DFT results

β-WSi₂ by a learned potential, quasi-harmonic to first order, on a structure that the potential relaxed and DFT didn't → αL (directional avg., 300 K, ML potential) 7.3 ×10⁻⁶ K⁻¹, average coefficient of linear thermal expansion between 300 and 1000 K from a machine-learned interatomic potential 8.1 ×10⁻⁶ K⁻¹, average Grüneisen parameter at room temperature from a machine-learning potential 1.88, thermal pressure coefficient at room temperature from a machine-learning potential 4.97 MPa/K, axial thermal expansivity along a at room temperature using a machine-learned force field 8.5 ×10⁻⁶ K⁻¹, linear thermal expansion coefficient along the b axis at room temperature from a machine-learned potential 8.5 ×10⁻⁶ K⁻¹ [observed: WSi2 (I4/mmm): linear thermal expansion coefficient = 8.21 10⁻⁶/K (273 to 1273 K); WSi2 (tetragonal, I4/mmm): linear thermal expansion coefficient = 7.5 10⁻⁶/K (single crystal, in the basal plane, 293 to 1073 K)]
cubic Sc₂CoCu (Fm3̄m) by a learned potential, quasi-harmonic to first order, on a structure that the potential relaxed and DFT didn't → αL (directional avg., 300 K, ML potential) 10.8 ×10⁻⁶ K⁻¹, average coefficient of linear thermal expansion between 300 and 1000 K from a machine-learned interatomic potential 11.3 ×10⁻⁶ K⁻¹, average Grüneisen parameter at room temperature from a machine-learning potential 1.38, thermal pressure coefficient at room temperature from a machine-learning potential 3.34 MPa/K, axial thermal expansivity along a at room temperature using a machine-learned force field 10.8 ×10⁻⁶ K⁻¹, linear thermal expansion coefficient along the b axis at room temperature from a machine-learned potential 10.8 ×10⁻⁶ K⁻¹
cubic MgMnNi₄Ge₂ (Fd3̄m) by a learned potential, quasi-harmonic to first order, on a structure that the potential relaxed and DFT didn't → αL (directional avg., 300 K, ML potential) 17.7 ×10⁻⁶ K⁻¹, average coefficient of linear thermal expansion between 300 and 1000 K from a machine-learned interatomic potential 18.5 ×10⁻⁶ K⁻¹, average Grüneisen parameter at room temperature from a machine-learning potential 2.44, thermal pressure coefficient at room temperature from a machine-learning potential 7.65 MPa/K, axial thermal expansivity along a at room temperature using a machine-learned force field 17.7 ×10⁻⁶ K⁻¹, linear thermal expansion coefficient along the b axis at room temperature from a machine-learned potential 17.7 ×10⁻⁶ K⁻¹
orthorhombic Fe₂Co₇Al₂B₈ (Immm) by a learned potential, quasi-harmonic to first order, on a structure that the potential relaxed and DFT didn't → αL (directional avg., 300 K, ML potential) 7.9 ×10⁻⁶ K⁻¹, average coefficient of linear thermal expansion between 300 and 1000 K from a machine-learned interatomic potential 9.5 ×10⁻⁶ K⁻¹, average Grüneisen parameter at room temperature from a machine-learning potential 1.53, thermal pressure coefficient at room temperature from a machine-learning potential 5.50 MPa/K, axial thermal expansivity along a at room temperature using a machine-learned force field 5.9 ×10⁻⁶ K⁻¹, linear thermal expansion coefficient along the b axis at room temperature from a machine-learned potential 12.5 ×10⁻⁶ K⁻¹
cubic Ba₆CeO₈ (Fm3̄m) by a learned potential, quasi-harmonic to first order, on a structure that the potential relaxed and DFT didn't → αL (directional avg., 300 K, ML potential) 10.8 ×10⁻⁶ K⁻¹, average coefficient of linear thermal expansion between 300 and 1000 K from a machine-learned interatomic potential 11.5 ×10⁻⁶ K⁻¹, average Grüneisen parameter at room temperature from a machine-learning potential 1.42, thermal pressure coefficient at room temperature from a machine-learning potential 2.49 MPa/K, axial thermal expansivity along a at room temperature using a machine-learned force field 10.8 ×10⁻⁶ K⁻¹, linear thermal expansion coefficient along the b axis at room temperature from a machine-learned potential 10.8 ×10⁻⁶ K⁻¹
cubic La₃Cu₃As₄ (I4̄3d) by a learned potential, quasi-harmonic to first order, on a structure that the potential relaxed and DFT didn't → αL (directional avg., 300 K, ML potential) 12.9 ×10⁻⁶ K⁻¹, average coefficient of linear thermal expansion between 300 and 1000 K from a machine-learned interatomic potential 13.2 ×10⁻⁶ K⁻¹, average Grüneisen parameter at room temperature from a machine-learning potential 1.78, thermal pressure coefficient at room temperature from a machine-learning potential 3.42 MPa/K, axial thermal expansivity along a at room temperature using a machine-learned force field 12.9 ×10⁻⁶ K⁻¹, linear thermal expansion coefficient along the b axis at room temperature from a machine-learned potential 12.9 ×10⁻⁶ K⁻¹
monoclinic Ba₂SrMoO₆ (P2₁/c) by a learned potential, quasi-harmonic to first order, on a structure that the potential relaxed and DFT didn't → αL (directional avg., 300 K, ML potential) 7.3 ×10⁻⁶ K⁻¹, average coefficient of linear thermal expansion between 300 and 1000 K from a machine-learned interatomic potential 8.3 ×10⁻⁶ K⁻¹, average Grüneisen parameter at room temperature from a machine-learning potential 1.14, thermal pressure coefficient at room temperature from a machine-learning potential 2.51 MPa/K
tetragonal Li₁₃Cr₃Mn₂Si₁₀HF₁₀ (P4mm) by a learned potential, quasi-harmonic to first order, on a structure that the potential relaxed and DFT didn't → αL (directional avg., 300 K, ML potential) 20.5 ×10⁻⁶ K⁻¹, average Grüneisen parameter at room temperature from a machine-learning potential 1.65, thermal pressure coefficient at room temperature from a machine-learning potential 5.50 MPa/K, axial thermal expansivity along a at room temperature using a machine-learned force field 26.4 ×10⁻⁶ K⁻¹, linear thermal expansion coefficient along the b axis at room temperature from a machine-learned potential 26.4 ×10⁻⁶ K⁻¹, MLIP-predicted c-axis CTE at room temperature 8.9 ×10⁻⁶ K⁻¹